Simulation summary

| Compound | Space group | System | Functional | Result |
|---|---|---|---|---|
| Ti3Zr2HfN6 | P3m1, no. 156 | (11-20) biaxial strain, ε = -0.5% | DFT-PBE | (11-20) out-of-plane strain 0.341 % |
| SnSiO4 | P21 | - | DFT-PBEsol | cell volume per atom 17.9 Å3/atom |
| Li2TaNbO6 | R3 | - | DFT-PBE | calculated band gap 3.51 eV |
| MoAg | Cmmm | +2% uniaxial strain along [001], other dimensions held | PET-OMAD-S (machine-learned potential) | lowest optical phonon frequency at Γ (imaginary shown as negative) 57.32 1/cm |